First-principles data

Calculations on the reaction CoCp(CO)2* → CoCp(CO)* + CO* on Si-terminated CoSi2(111) precovered with 2.0 (Cp) per nm² (in-plane cell area 1.49 nm²) with harmonic transition-state theory on RPBE//rev-vdW-DF2 (remark: the layer rearranges into a higher form than its reference, and a lower one may exist; the search may have missed a lower arrangement of the layer; may be too fast, as any rise to the separated fragments isn't counted; the reactant is unbound in this method, so this means little) yield a log10 of the forward rate coefficient in s⁻¹ at 200 °C of 7.7, a log10 of the forward rate coefficient in s⁻¹ at 300 °C of 8.6 and a log10 of the forward rate coefficient in s⁻¹ at 400 °C of 9.3.
Calculations on the reaction Mo((CH3)3CN)2(N(CH3)2)2* → Mo((CH3)3CN)2(N(CH3)2)* + N(CH3)2* on Si-terminated Mo5Si3(110) with harmonic transition-state theory on rev-vdW-DF2 (remark: this method missed its lab check on barriers; the barrier may be far too high, as the top wasn't joined to the reactant; no saddle, as the path falls straight to the products) yield a log10 of the forward rate coefficient in s⁻¹ at 200 °C of 8.2, a log10 of the forward rate coefficient in s⁻¹ at 300 °C of 8.9, a log10 of the forward rate coefficient in s⁻¹ at 400 °C of 9.3, a common logarithm of the rate constant of the back reaction in s⁻¹ per site, at 300 °C and unit coverages of -2.6 and a log10 of the reaction probability per gas-surface collision at 300 °C of 0.0.
With harmonic transition-state theory on r²SCAN+rVV10//rev-vdW-DF2, we obtain for the reaction NbCp2* + H* → Nb(Cp)* + CpH* on Si-terminated NbSi2(10-12) (remark: the same calculation in rev-vdW-DF2 missed its lab check on barriers; an adsorbate's ring lies on the surface, and has nearly left its metal; a lower path, on which other bonds change too, may exist; the barrier may be far too high, as the path may not begin at the reactant's lowest pose; the path's real top is probably higher; only an estimate, as no saddle converged) a log10 of the forward rate constant in site⁻¹ s⁻¹ at 200 °C and unit coverages of -5.9, a log10 of the forward rate constant in site⁻¹ s⁻¹ at 300 °C and unit coverages of -2.5 and a log10 of the forward rate constant in site⁻¹ s⁻¹ at 400 °C and unit coverages of -0.1.
Calculations on the CH₂CH₂CO* + O* → CHCH₂CO* + OH* step on the (100) surface of Ir with harmonic transition-state theory on r²SCAN+rVV10//rev-vdW-DF2 (remark: the same calculation in rev-vdW-DF2 missed its lab check on barriers) yield a log10 of the forward rate constant in site⁻¹ s⁻¹ at 200 °C and unit coverages of 4.6, a log10 of the forward rate constant in site⁻¹ s⁻¹ at 300 °C and unit coverages of 6.0, a log10 of the forward rate constant in site⁻¹ s⁻¹ at 400 °C and unit coverages of 7.0 and a common logarithm of the rate constant of the back reaction in s⁻¹ per site, at 300 °C and unit coverages of 2.5.
With harmonic transition-state theory on r²SCAN+rVV10//rev-vdW-DF2, we obtain for the ALD surface step H₂O* + Cl* → HCl* + OH* on Mo(110) with 8.9 nm⁻² of preadsorbed Cl (in-plane cell area 1.12 nm²) (remark: the same calculation in rev-vdW-DF2 missed its lab check on clean surfaces' barriers; the layer rearranges into a higher form than its reference, and a lower one may exist) a log10 of the forward rate constant in site⁻¹ s⁻¹ at 200 °C and unit coverages of 3.8, a log10 of the forward rate constant in site⁻¹ s⁻¹ at 300 °C and unit coverages of 4.7, a log10 of the forward rate constant in site⁻¹ s⁻¹ at 400 °C and unit coverages of 5.4 and a common logarithm of the rate constant of the back reaction in s⁻¹ per site, at 300 °C and unit coverages of 5.2.
Calculations on the elementary step cyclo[C(CHCH₂)CHCHCHCH]* + O* -> cyclo[C(CHCH)CHCHCHCH]* + OH* on the Rh(100) surface with harmonic transition-state theory on r²SCAN+rVV10//rev-vdW-DF2 (remark: the same calculation in rev-vdW-DF2 missed its lab check on barriers) yield a log10 of the forward rate constant in site⁻¹ s⁻¹ at 200 °C and unit coverages of 0.6, a log10 of the forward rate constant in site⁻¹ s⁻¹ at 300 °C and unit coverages of 2.7, a log10 of the forward rate constant in site⁻¹ s⁻¹ at 400 °C and unit coverages of 4.2 and a common logarithm of the rate constant of the back reaction in s⁻¹ per site, at 300 °C and unit coverages of 2.8.
Calculations on the reaction Ru(PhEt)(chd)* → Ru(cyclo[C(CH2CH2)CHCHCHCHCH])(chd)* + H* on Ru(10-15) precovered with 5.9 NH per nm² (1.69 nm² cell, PhEt: ethylbenzene, chd: 1,3-cyclohexadiene) with harmonic transition-state theory on rev-vdW-DF2 (remark: this method missed its lab check on clean surfaces' barriers; a bond is so stretched that an adsorbate may be little more than its pieces; the layer rearranges into a higher form than its reference, and a lower one may exist; an adsorbate's ring lies on the surface, and has nearly left its metal; it may split as it lands; the search may have missed a lower arrangement of the layer; may be too fast, as any rise to the separated fragments isn't counted) yield a log10 of the forward rate coefficient in s⁻¹ at 200 °C of 4.1, a log10 of the forward rate coefficient in s⁻¹ at 300 °C of 5.6 and a log10 of the forward rate coefficient in s⁻¹ at 400 °C of 6.6.
With harmonic transition-state theory on r²SCAN+rVV10//rev-vdW-DF2, we obtain for the reaction CH2CN* → CHCN* + H* on Ni/Si-terminated NiSi(010) (axes b < a < c) (remark: the same calculation in rev-vdW-DF2 missed its lab check on barriers) a log10 of the forward rate coefficient in s⁻¹ at 200 °C of 2.2, a log10 of the forward rate coefficient in s⁻¹ at 300 °C of 4.2, a log10 of the forward rate coefficient in s⁻¹ at 400 °C of 5.7 and a common logarithm of the rate constant of the back reaction in s⁻¹ per site, at 300 °C and unit coverages of 4.8.
Calculations on SiH₂Cl₂* → SiH₂Cl* + Cl*, Co/Si-terminated CoSi(100), 3.2 Me-amd nm⁻² precoverage (1.56 nm² cell, Me-amd: N,N'-dimethylacetamidinate) with harmonic transition-state theory on optB88-vdW//rev-vdW-DF2 (remark: the same calculation in rev-vdW-DF2 missed its lab check on clean surfaces' barriers; it may split as it lands; the layer has a lower arrangement that the search missed) yield a log10 of the forward rate coefficient in s⁻¹ at 200 °C of 5.7, a log10 of the forward rate coefficient in s⁻¹ at 300 °C of 6.6 and a log10 of the forward rate coefficient in s⁻¹ at 400 °C of 7.1.
Calculations on the reaction AlH3(N(CH3)3)* → AlH2(N(CH3)3)* + H* on Al/Ni-terminated NiAl(110) precovered with 1.2 iPr-amd per nm² (1.64 nm² cell, iPr-amd: N,N'-diisopropylacetamidinate) with harmonic transition-state theory on rev-vdW-DF2 (remark: this method missed its lab check on clean surfaces' barriers; may be too fast, as any rise to the separated fragments isn't counted) yield a log10 of the forward rate coefficient in s⁻¹ at 200 °C of 11.7, a log10 of the forward rate coefficient in s⁻¹ at 300 °C of 11.9, a log10 of the forward rate coefficient in s⁻¹ at 400 °C of 12.1 and a log10 of the unblocked reaction probability per gas-surface encounter at 300 °C (no blocking by the layer) of 0.0.
With harmonic transition-state theory on r²SCAN+rVV10//rev-vdW-DF2, we obtain for formation of cyclo[C(CC)CHCHCHCH]* and H* from cyclo[C(CHC)CHCHCHCH]* on the RuAl(110) facet with Al/Ru termination (remark: the same calculation in rev-vdW-DF2 missed its lab check on barriers; the slab's lower magnetic state isn't used) a log10 of the forward rate coefficient in s⁻¹ at 200 °C of 6.6, a log10 of the forward rate coefficient in s⁻¹ at 300 °C of 7.7, a log10 of the forward rate coefficient in s⁻¹ at 400 °C of 8.5 and a common logarithm of the rate constant of the back reaction in s⁻¹ per site, at 300 °C and unit coverages of 6.2.
Calculations on SiCl₄(ads) → SiCl₃(ads) + Cl(ads) on Si-terminated tetragonal WSi₂(112), CH₃-precovered at 4.8 nm⁻² (in-plane cell area 1.24 nm²) with harmonic transition-state theory on RPBE//rev-vdW-DF2 (remark: only an estimate, as no saddle converged; may be too fast, as any rise to the separated fragments isn't counted; the reactant is unbound in this method, so this means little) yield a log10 of the forward rate coefficient in s⁻¹ at 200 °C of -11.5, a log10 of the forward rate coefficient in s⁻¹ at 300 °C of -7.2 and a log10 of the forward rate coefficient in s⁻¹ at 400 °C of -4.2.
With harmonic transition-state theory on RPBE//rev-vdW-DF2, we obtain for the surface reaction AlCl₃* → AlCl₂* + Cl* on aluminum-terminated Al₃Ta(110) precovered with 8.6 CH₃/nm² (in-plane cell area 1.4 nm²) (remark: an adsorbed state may be short-lived; the layer has a lower arrangement that the search missed; no saddle was found on the path; may be too fast, as any rise to the separated fragments isn't counted) a log10 of the forward rate coefficient in s⁻¹ at 200 °C of -21.3, a log10 of the forward rate coefficient in s⁻¹ at 300 °C of -15.5 and a log10 of the forward rate coefficient in s⁻¹ at 400 °C of -11.4.
With harmonic transition-state theory on optB88-vdW//rev-vdW-DF2, we obtain for the reaction CHC* → CH* + C* on Si/Ti-terminated Ti5Si3(0001) (remark: the same calculation in rev-vdW-DF2 missed its lab check on barriers; the program warned about an electronic state) a log10 of the forward rate coefficient in s⁻¹ at 200 °C of -6.4, a log10 of the forward rate coefficient in s⁻¹ at 300 °C of -2.9 and a log10 of the forward rate coefficient in s⁻¹ at 400 °C of -0.4.
Calculations on the reaction Mo(NH3)(PF3)5* → Mo(NH3)(PF3)4* + PF3* on Mo/N-terminated β-Mo2N(001) with harmonic transition-state theory on optB88-vdW//rev-vdW-DF2 (remark: the same calculation in rev-vdW-DF2 missed its lab check on barriers; a lower path, on which other bonds change too, may exist; only an estimate, as no saddle converged) yield a log10 of the forward rate coefficient in s⁻¹ at 200 °C of 2.1, a log10 of the forward rate coefficient in s⁻¹ at 300 °C of 4.2, a log10 of the forward rate coefficient in s⁻¹ at 400 °C of 5.8 and a common logarithm of the rate constant of the back reaction in s⁻¹ per site, at 300 °C and unit coverages of -10.5.
With harmonic transition-state theory on rev-vdW-DF2, we obtain for the reaction SiH2Cl2* → SiHCl2* + H* on Si-terminated TaSi2(10-12) precovered with 7.9 CH3O per nm² (1.53 nm² cell) (remark: this method missed its lab check on clean surfaces' barriers; the surface itself rearranges; the layer rearranges into a lower form than its reference; an adsorbed state may be short-lived; it may split as it lands; the layer has a lower arrangement that the search missed; counts from the reactant's rearranged layer; the top may be too high, as its layer is in a higher form than the reactant's; the search may have missed a lower arrangement of the layer; may include a further rebuilding of the surface; the barrier may be too low, as DFT didn't follow the whole path) a log10 of the forward rate coefficient in s⁻¹ at 200 °C of 4.1, a log10 of the forward rate coefficient in s⁻¹ at 300 °C of 5.4 and a log10 of the forward rate coefficient in s⁻¹ at 400 °C of 6.2.
With harmonic transition-state theory on rev-vdW-DF2, we obtain for the reaction Al(C2H5)2(acac)* → Al(C2H5)2* + acac* on Al/Cu-terminated θ-CuAl2(101) (acac: acetylacetonate) (remark: this method missed its lab check on barriers; the barrier may be far too high, as the path may not begin at the reactant's lowest pose; DFT didn't follow the whole path) a log10 of the forward rate coefficient in s⁻¹ at 200 °C of 5.9, a log10 of the forward rate coefficient in s⁻¹ at 300 °C of 7.3, a log10 of the forward rate coefficient in s⁻¹ at 400 °C of 8.3, a common logarithm of the rate constant of the back reaction in s⁻¹ per site, at 300 °C and unit coverages of 7.3 and a log10 of the reaction probability per gas-surface collision at 300 °C of -2.4.
With harmonic transition-state theory on r²SCAN+rVV10//rev-vdW-DF2, we obtain for the reaction HF* → F* + H* on Si-terminated MnP-type RhSi(011) (axes b < a < c) precovered with 10.1 F per nm² (1.58 nm² cell) (remark: the same calculation in rev-vdW-DF2 missed its lab check on clean surfaces' barriers; the surface itself rearranges; the layer rearranges into a lower form than its reference; the layer has a lower arrangement that the search missed; counts from the reactant's rearranged layer; the top may be too high, as its layer is in a higher form than the reactant's; may include a further rebuilding of the surface) a log10 of the forward rate coefficient in s⁻¹ at 200 °C of 8.7, a log10 of the forward rate coefficient in s⁻¹ at 300 °C of 9.4 and a log10 of the forward rate coefficient in s⁻¹ at 400 °C of 9.8.
With harmonic transition-state theory on r²SCAN+rVV10//rev-vdW-DF2, we obtain for the loss of one H atom from adsorbed Pt(CH₂CHCH₂) to the Pt(111) surface, leaving Pt(CH₂CCH₂)* and H* (remark: the same calculation in rev-vdW-DF2 missed its lab check on barriers) a log10 of the forward rate coefficient in s⁻¹ at 200 °C of 3.2, a log10 of the forward rate coefficient in s⁻¹ at 300 °C of 4.9, a log10 of the forward rate coefficient in s⁻¹ at 400 °C of 6.1 and a common logarithm of the rate constant of the back reaction in s⁻¹ per site, at 300 °C and unit coverages of 5.1.
With harmonic transition-state theory on rev-vdW-DF2, we obtain for the reaction CO* → C* + O* on Ru/Si-terminated CsCl-type RuSi(110) precovered with 6.2 CO per nm² (in-plane cell area 0.97 nm²) (remark: this method missed its lab check on clean surfaces' barriers; the surface itself rearranges) a log10 of the forward rate coefficient in s⁻¹ at 200 °C of -12.2, a log10 of the forward rate coefficient in s⁻¹ at 300 °C of -7.9, a log10 of the forward rate coefficient in s⁻¹ at 400 °C of -4.9, a common logarithm of the rate constant of the back reaction in s⁻¹ per site, at 300 °C and unit coverages of -3.6 and a log10 of the unblocked reaction probability per gas-surface encounter at 300 °C (no blocking by the layer) of -12.3.
Calculations on the surface reaction of adsorbed Al(CH₃)₂Cl₂ with adsorbed Cu, giving adsorbed Al(CH₃)Cl₂ and Cu(CH₃), on the mixed Al/Cu-terminated (001) face of η2-CuAl with axes ordered b < c < a with harmonic transition-state theory on r²SCAN+rVV10//rev-vdW-DF2 (remark: the same calculation in rev-vdW-DF2 missed its lab check on barriers; the saddle is only one stage's, and another may be higher; DFT didn't follow the whole path) yield a log10 of the forward rate constant in site⁻¹ s⁻¹ at 200 °C and unit coverages of 6.5, a log10 of the forward rate constant in site⁻¹ s⁻¹ at 300 °C and unit coverages of 7.5, a log10 of the forward rate constant in site⁻¹ s⁻¹ at 400 °C and unit coverages of 8.2 and a common logarithm of the rate constant of the back reaction in s⁻¹ per site, at 300 °C and unit coverages of 0.3.
Calculations on the reaction Zr(CH3O)(MeCp)* → Zr(CH3O)* + (MeCp)* on Al-terminated D023-ZrAl3(110) with harmonic transition-state theory on RPBE//rev-vdW-DF2 (remark: DFT didn't follow the whole path; the saddle is mainly another motion than the bond's breaking) yield a log10 of the forward rate coefficient in s⁻¹ at 200 °C of -2.7, a log10 of the forward rate coefficient in s⁻¹ at 300 °C of 0.3, a log10 of the forward rate coefficient in s⁻¹ at 400 °C of 2.5 and a common logarithm of the rate constant of the back reaction in s⁻¹ per site, at 300 °C and unit coverages of 6.8.
With harmonic transition-state theory on RPBE//rev-vdW-DF2, we obtain for the reaction Ni(CH2CHCH2)(Cp)* → Ni(CH2CHCH2)* + (Cp)* on Si-terminated NiSi2(111) precovered with 5.2 H per nm² (in-plane cell area 1.15 nm²) (remark: DFT didn't follow the whole path; may be too fast, as any rise to the separated fragments isn't counted) a log10 of the forward rate coefficient in s⁻¹ at 200 °C of 8.9, a log10 of the forward rate coefficient in s⁻¹ at 300 °C of 9.8, a log10 of the forward rate coefficient in s⁻¹ at 400 °C of 10.4 and a log10 of the unblocked reaction probability per gas-surface encounter at 300 °C (no blocking by the layer) of -7.7.